Relaxed structures from a DFT study of Ga on Hf's site near the interface of amorphous HfO2 on amorphous InGa3Zn2O8

They can include metastable forms and reference structures, such as a clean host or a free molecule. Learned potentials proposed many of the starting structures, and made any amorphous part.

A periodic cell (Ga31Hf39In10O160Zn20, charge +2, net moment 1 μB), relaxed in HSE06:
260
Lattice="11 0 0 0 11 0 0 0 25.96" pbc="T T T"
Ga 0.875 4.879 0.221
O 0.621 1.333 0.385
Ga 1.814 9.354 0.574
O 4.288 0.002 0.671
O 4.518 5.766 0.726
O 0.629 7.975 0.764
O 3.469 8.485 0.916
Zn 4.742 1.907 1.019
O 10.263 5.848 0.956
In 9.718 2.447 1.116
O 7.696 9.971 1.332
Zn 7.265 0.861 1.733
O 1.829 5.508 1.711
O 7.183 5.888 1.737
Zn 7.092 7.986 1.807
In 9.762 9.853 1.869
O 0.99 10.351 1.936
Ga 1.377 1.296 2.141
Zn 5.723 4.587 2.129
Ga 4.494 9.79 2.11
O 3.127 2.028 2.187
O 6.215 2.622 2.155
Ga 0.496 6.78 2.282
O 9.072 7.812 2.339
O 0.563 3.025 2.397
O 9.314 0.884 2.493
In 3.452 6.78 2.465
O 8.876 3.73 2.556
Ga 8.895 5.607 2.554
Zn 2.615 3.841 2.71
O 5.211 8.09 2.859
O 5.756 0.06 3.005
O 1.694 7.875 3.148
O 4.221 4.918 3.366
O 3.312 10.185 3.461
Zn 7.554 2.864 3.648
O 10.587 5.788 3.559
Zn 4.028 1.017 3.708
Ga 1.485 9.677 3.734
Ga 0.158 4.066 3.897
O 10.271 9.67 4.009
O 1.153 0.763 4.068
O 8.181 6.07 4.306
In 10.07 0.813 4.521
In 9.037 7.974 4.493
Ga 6.729 10.663 4.49
O 1.889 4.254 4.574
Ga 5.438 7.892 4.702
O 7.085 8.897 4.669
O 3.452 6.899 4.861
O 8.006 0.978 4.957
O 10.22 2.971 5.038
O 6.594 3.589 5.095
Ga 3.449 5.057 5.15
O 3.689 1.969 5.278
Ga 7.204 5.212 5.562
O 1.596 9.328 5.583
O 5.886 6.459 5.712
O 5.872 0.231 6.011
In 1.894 1.294 6.003
Ga 2.728 8.029 6.09
Zn 5.071 2.911 6.166
O 4.538 8.709 6.311
O 9.698 7.919 6.454
O 10.786 0.351 6.553
Zn 10.982 9.345 6.649
Ga 7.458 1.106 6.782
Ga 10.414 3.395 6.807
O 4.07 4.538 6.816
Ga 4.697 10.384 7.104
O 1.03 2.663 7.308
O 10.497 5.146 7.284
O 7.913 5.195 7.29
O 3.003 0.056 7.38
Zn 5.612 7.269 7.393
O 6.319 2.324 7.58
O 9.076 2.319 7.602
Ga 9.112 6.606 7.594
O 1.995 7.43 7.662
O 8.295 10.767 7.828
Ga 9.927 0.625 8.221
Zn 0.893 5.9 8.238
O 7.364 7.646 8.244
O 5.743 10.352 8.613
In 7.679 3.606 8.703
Ga 4.198 4.694 8.727
O 0.343 9.882 8.654
O 4.51 6.67 8.862
Ga 7.435 9.409 8.863
Ga 2.147 10.399 8.876
Zn 1.731 2.706 9.023
O 3.733 2.916 9.134
Zn 5.509 1.525 9.157
O 10.139 6.928 9.198
Ga 2.805 7.414 9.386
O 5.98 4.624 9.533
O 3.405 9.2 9.476
O 2.319 5.502 9.57
O 1.956 0.83 9.983
Ga 10.687 8.728 9.991
O 9.915 1.006 10.061
O 7.188 2.041 10.121
In 6.349 6.624 10.099
O 8.915 9.355 10.171
O 8.767 4.198 10.508
O 6.389 8.812 10.498
Ga 4.832 9.891 10.538
O 1.304 7.892 10.553
O 4.848 0.702 10.73
O 0.966 3.235 10.702
Ga 9.486 5.905 10.659
Ga 8.314 0.891 11.001
In 3.387 2.04 11.117
Zn 0.503 0.541 11.174
O 8.106 6.903 11.217
Ga 1.75 4.872 11.34
Zn 7.221 3.401 11.652
O 3.392 4.03 11.708
O 10.919 5.458 11.665
Ga 7.895 8.812 11.712
O 5.15 6.504 11.784
O 0.136 9.688 11.848
In 10.271 3.158 12.034
O 4.363 9.346 12.23
O 7.638 10.685 12.219
Ga 1.157 8.134 12.442
O 8.444 2.045 12.513
Ga 4.743 4.926 12.485
O 2.033 6.401 12.762
O 2.963 1.15 12.933
O 0.154 1.347 12.94
Zn 5.572 8.016 12.908
O 5.936 3.642 13.024
O 1.129 3.869 13.277
O 10.582 7.568 13.428
O 7.453 8.264 13.428
Zn 3.518 10.366 13.511
Zn 10.559 10.473 13.514
O 9.523 4.335 13.69
Hf 0.101 5.627 13.802
O 2.159 8.667 14.014
Hf 7.501 0.784 14.075
Hf 1.766 2.217 14.062
O 4.241 5.222 14.27
Zn 8.988 7.796 14.487
Hf 3.087 6.834 14.57
O 4.856 7.83 14.693
O 9.002 10.704 14.688
O 5.816 1.727 15.033
Hf 5.222 3.642 15.105
O 1.573 5.657 15.242
O 8.638 2.136 15.311
O 6.373 10.364 15.288
O 0.399 10.502 15.286
O 3.176 2.957 15.424
O 3.339 10.739 15.407
O 6.958 4.782 15.546
Hf 8.864 4.175 15.629
O 10.004 5.937 15.62
O 0.745 1.948 15.778
Hf 6.155 8.442 16.012
Hf 1.843 9.443 16.049
Hf 10.037 0.847 16.106
O 8.145 8.055 16.223
Hf 4.993 0.365 16.454
O 2.775 7.575 16.537
O 0.184 8.058 16.746
O 0.007 4.003 16.981
Hf 0.699 6.046 16.998
Hf 1.943 2.941 17.167
O 5.306 3.743 17.163
O 5.521 6.946 17.328
O 5 9.442 17.324
O 8.446 4.424 17.624
O 9.748 10.355 17.559
Hf 6.577 5.283 17.691
Hf 9.513 8.401 17.701
O 3.603 1.703 17.84
O 9.604 1.838 17.89
O 2.408 10.021 17.852
O 2.171 4.833 17.982
O 6.09 0.819 18.078
Hf 3.702 8.067 18.379
O 1.159 1.754 18.586
O 7.99 6.945 18.663
Hf 10.055 3.681 18.815
O 10.663 5.834 18.809
O 7.449 8.142 18.8
Hf 5.218 2.704 18.972
O 1.721 7.553 19.068
Hf 2.686 0.475 19.344
Hf 10.031 0.452 19.302
O 6.036 4.642 19.471
O 3.89 6.406 19.584
O 10.119 8.319 19.608
Ga 6.461 0.295 19.866
Hf 1.838 5.657 19.9
O 6.931 2.165 20.007
O 3.523 9.421 20.021
O 0.795 10.664 19.994
O 8.354 10.767 20.111
O 4.593 1.024 20.185
O 8.815 4.543 20.172
O 0.672 3.984 20.266
O 9.887 2.101 20.476
O 4.055 3.473 20.452
Hf 9.555 6.408 20.579
Hf 0.935 8.75 20.583
O 6.233 9.904 21.115
O 2.287 1.596 21.174
Hf 4.73 5.335 21.188
O 0.429 6.738 21.311
O 8.143 7.644 21.346
Hf 7.651 3.367 21.41
Hf 0.548 2.414 21.57
O 2.686 5.66 21.72
Hf 4.426 9.093 21.876
O 10.36 9.53 21.927
Hf 8.2 9.603 21.857
O 6.605 4.955 22.01
O 5.327 7.221 21.98
Hf 4.144 2.048 22.089
O 2.308 8.459 22.109
O 9.122 5.592 22.444
O 6.185 2.224 22.573
O 4.172 10.991 22.562
O 4.207 4.029 22.925
O 8.689 2.841 23.041
Hf 7.236 6.687 22.973
Hf 1.669 6.785 23.119
O 0.422 0.994 23.246
O 0.469 3.55 23.172
O 7.288 8.69 23.513
O 8.744 10.732 23.514
Hf 10.736 10.185 23.792
O 0.316 8.202 23.935
Hf 9.624 4.421 24.009
O 4.3 8.936 24.027
O 3.153 1.733 24.068
O 3.134 6.396 24.413
Hf 7.063 2.213 24.463
O 0.336 5.814 24.537
O 5.819 5.993 24.474
Hf 3.912 10.861 24.585
O 6.076 0.303 24.685
Hf 1.256 2.221 24.697
O 8.553 6.456 24.692
Hf 4.138 4.516 24.826
O 1.895 10.275 24.954
O 8.02 3.9 25.185
Hf 7.531 9.993 25.177
O 5.391 3.019 25.431
Hf 10.211 7.38 25.417
Hf 4.665 7.487 25.391
O 2.329 3.857 25.493
O 9.652 9.422 25.549
O 10.685 3.511 25.578
Zn 7.202 5.503 25.842
O 8.2 1.244 25.893
O 6.343 8.387 25.956

A periodic cell (Ga31Hf39In10O160Zn20, charge +3), relaxed in HSE06:
260
Lattice="11 0 0 0 11 0 0 0 25.96" pbc="T T T"
Ga 0.902 4.863 0.227
O 0.646 1.317 0.376
Ga 1.834 9.342 0.571
O 4.546 5.755 0.707
O 4.319 10.989 0.661
O 0.658 7.955 0.76
O 3.492 8.478 0.906
Zn 4.764 1.896 1.027
O 10.286 5.83 0.952
In 9.738 2.433 1.121
O 7.717 9.954 1.322
Zn 7.284 0.843 1.741
O 1.857 5.494 1.712
O 7.2 5.879 1.744
Zn 7.112 7.975 1.802
In 9.781 9.84 1.877
O 1.004 10.336 1.931
Ga 1.395 1.281 2.141
Ga 4.514 9.779 2.109
O 3.146 2.012 2.184
O 6.242 2.603 2.153
Zn 5.76 4.565 2.154
Ga 0.519 6.764 2.284
O 9.096 7.798 2.332
O 0.58 3.009 2.392
O 9.325 0.871 2.494
In 3.474 6.768 2.466
O 8.891 3.714 2.554
Ga 8.915 5.589 2.558
Zn 2.64 3.825 2.711
O 5.228 8.076 2.852
O 5.775 0.044 3.009
O 1.715 7.863 3.145
O 4.245 4.907 3.36
O 3.326 10.173 3.452
O 10.609 5.768 3.556
Zn 4.044 1.001 3.708
Zn 7.584 2.839 3.658
Ga 1.502 9.664 3.733
Ga 0.18 4.047 3.898
O 10.285 9.653 4.013
O 1.168 0.745 4.066
O 8.203 6.051 4.309
In 10.085 0.796 4.526
In 9.048 7.958 4.493
Ga 6.74 10.646 4.502
O 1.914 4.236 4.57
Ga 5.451 7.877 4.701
O 7.098 8.879 4.661
O 3.47 6.883 4.858
O 8.021 0.958 4.968
O 10.232 2.955 5.034
O 6.604 3.576 5.086
Ga 3.473 5.041 5.149
O 3.709 1.942 5.283
Ga 7.217 5.196 5.56
O 1.61 9.314 5.583
O 5.906 6.449 5.714
O 5.897 0.196 6.037
In 1.913 1.267 6.005
Ga 2.739 8.011 6.089
Zn 5.093 2.887 6.164
O 4.549 8.687 6.316
O 9.697 7.903 6.46
O 10.796 0.331 6.556
Zn 10.989 9.325 6.641
Ga 7.483 1.074 6.799
Ga 10.428 3.367 6.806
O 4.098 4.519 6.812
Ga 4.71 10.354 7.121
O 1.052 2.648 7.297
O 10.499 5.121 7.288
O 7.913 5.178 7.295
O 3.017 0.035 7.392
Zn 5.619 7.249 7.397
O 6.337 2.3 7.583
O 9.095 2.29 7.609
Ga 9.123 6.578 7.592
O 1.997 7.412 7.657
O 8.307 10.737 7.862
Ga 9.947 0.591 8.237
Zn 0.904 5.872 8.22
O 7.359 7.62 8.287
O 5.75 10.304 8.643
In 7.697 3.58 8.699
Ga 4.223 4.673 8.722
O 0.334 9.878 8.66
O 4.516 6.638 8.865
Ga 7.451 9.382 8.91
Ga 2.147 10.379 8.881
Zn 1.742 2.682 9.017
O 3.746 2.9 9.129
Zn 5.527 1.499 9.156
O 10.115 6.918 9.207
Ga 2.803 7.391 9.383
O 3.405 9.175 9.47
O 6.001 4.594 9.558
O 2.308 5.492 9.567
O 1.971 0.815 9.988
Ga 10.678 8.717 9.993
O 9.926 0.986 10.08
O 7.214 1.991 10.113
In 6.367 6.608 10.1
O 8.913 9.326 10.227
O 8.751 4.197 10.517
Ga 4.835 9.873 10.525
O 1.292 7.892 10.55
O 6.399 8.791 10.566
O 4.875 0.686 10.741
O 0.933 3.217 10.675
Ga 9.469 5.909 10.668
Ga 8.326 0.838 11.011
In 3.411 2.023 11.107
Zn 0.521 0.546 11.191
Ga 1.727 4.842 11.313
O 8.098 6.887 11.303
Zn 7.177 3.365 11.614
O 10.914 5.45 11.648
O 3.37 4.014 11.686
O 5.14 6.486 11.761
Ga 7.896 8.765 11.805
O 0.157 9.708 11.874
In 10.24 3.151 12.004
O 4.327 9.338 12.212
O 7.689 10.634 12.271
Ga 1.145 8.142 12.438
O 8.414 2.028 12.51
Ga 4.714 4.918 12.459
O 2.019 6.41 12.764
O 2.948 1.157 12.924
Zn 5.527 7.998 12.869
O 0.128 1.363 12.953
O 5.888 3.608 12.988
O 1.137 3.883 13.241
O 10.555 7.57 13.396
Zn 3.501 10.375 13.484
Zn 10.554 10.464 13.538
O 7.409 8.213 13.584
O 9.528 4.327 13.688
Hf 0.099 5.631 13.766
Hf 1.744 2.233 14.036
O 2.132 8.669 14.028
Hf 7.52 0.802 14.074
O 4.213 5.212 14.247
Hf 3.053 6.819 14.564
Zn 8.99 7.637 14.573
O 4.8 7.83 14.65
O 9.016 10.736 14.732
O 5.807 1.701 15.002
Hf 5.186 3.609 15.045
O 1.532 5.652 15.245
O 8.623 2.174 15.31
O 6.398 10.361 15.275
O 0.422 10.566 15.307
O 3.157 2.951 15.422
O 3.35 10.748 15.385
O 6.924 4.743 15.494
Hf 8.857 4.205 15.616
O 9.961 6.001 15.563
O 0.72 2.025 15.764
Hf 6.192 8.42 15.876
Hf 1.855 9.467 16.023
Hf 10.041 0.92 16.101
Hf 5.008 0.346 16.423
O 8.132 7.976 16.391
O 2.737 7.566 16.542
O 0.16 8.11 16.741
O 10.946 4.065 16.96
Hf 0.677 6.089 16.997
O 5.268 3.702 17.119
Hf 1.923 2.954 17.163
O 5.527 6.943 17.246
O 5.02 9.4 17.232
O 8.408 4.584 17.605
Hf 6.481 5.246 17.595
O 9.782 10.449 17.569
Hf 9.547 8.535 17.716
O 2.456 10.023 17.835
O 3.56 1.733 17.865
O 9.555 1.925 17.887
O 2.132 4.848 17.973
O 6.068 0.812 18.061
Hf 3.707 8.081 18.352
O 1.096 1.735 18.566
Hf 10.005 3.767 18.8
O 10.589 5.887 18.785
O 7.359 8.03 18.911
Hf 5.205 2.697 18.963
O 1.708 7.557 19.052
O 6.437 8.805 19.092
Hf 2.686 0.474 19.344
Hf 10.065 0.565 19.301
O 6.006 4.659 19.413
O 3.895 6.421 19.562
O 10.083 8.292 19.605
Ga 6.498 0.302 19.843
Hf 1.867 5.677 19.898
O 6.94 2.172 19.98
O 3.489 9.428 20.022
O 0.785 10.665 19.981
O 8.399 10.782 20.107
O 4.607 1.015 20.178
O 0.638 4.033 20.247
O 8.765 4.602 20.164
O 4.065 3.47 20.449
O 9.855 2.172 20.509
Hf 9.607 6.397 20.638
Hf 0.963 8.759 20.585
O 6.266 9.882 21.097
O 2.289 1.62 21.155
Hf 4.758 5.327 21.171
O 0.478 6.746 21.31
O 8.14 7.623 21.287
Hf 7.681 3.335 21.414
Hf 0.558 2.457 21.574
O 2.717 5.658 21.711
Hf 4.412 9.071 21.88
O 10.399 9.489 21.933
Hf 8.271 9.596 21.853
O 6.636 4.943 21.981
O 5.348 7.217 21.968
Hf 4.163 2.042 22.084
O 2.324 8.457 22.109
O 9.159 5.602 22.469
O 4.207 10.976 22.546
O 6.215 2.212 22.557
O 4.24 4.021 22.915
Hf 7.249 6.673 22.971
O 8.707 2.85 23.064
Hf 1.69 6.768 23.135
O 0.439 0.999 23.227
O 0.498 3.566 23.175
O 7.358 8.674 23.489
O 8.79 10.725 23.499
Hf 10.786 10.177 23.805
O 0.348 8.188 23.941
O 3.176 1.715 24.049
O 4.317 8.923 24.017
Hf 9.632 4.421 24.051
O 3.163 6.387 24.405
Hf 7.082 2.201 24.47
O 0.359 5.805 24.544
O 5.849 5.983 24.456
Hf 3.945 10.851 24.581
O 6.102 0.283 24.661
Hf 1.28 2.209 24.693
O 8.574 6.429 24.701
Hf 4.164 4.504 24.824
O 1.912 10.266 24.945
O 8.036 3.879 25.221
Hf 7.567 9.989 25.173
O 5.406 2.998 25.423
Hf 10.232 7.37 25.425
Hf 4.69 7.477 25.396
O 2.353 3.845 25.483
O 9.687 9.418 25.543
O 10.711 3.493 25.578
O 8.217 1.214 25.881
Zn 7.21 5.493 25.851
O 6.376 8.375 25.931
